DFT results

formula & symmetry & system & method & remark & Voronoi atomic spin population ρ [electrons] \\
\hline
polar orthorhombic HfO₂ & Pca2₁, no. 29 & Si–Sc defect pair (Si_Hf–Sc_Hf), charge -2, spin 1/2, about C1 symmetry, nucleus: Hf with 7 O at 2.09 to 2.23 Å, 3.32 Å from the atom with the most spin & DD-PBE0 on HSE06 geometries & the electron may be partly the host's own & 0.004 \\
4H-SiC & P63mc & As on Si's site next to vanadium (V, which isn't a vacancy) on Si's site, 4H polytype, charge 0, spin 1, on the hexagonal site of Si and the quasi-cubic site of Si, about Cs symmetry, nucleus: V with 4 C at 2.01 to 2.07 Å, part of the defect and with the most spin & DD-PBE0 on HSE06 geometries & - & 1.821 \\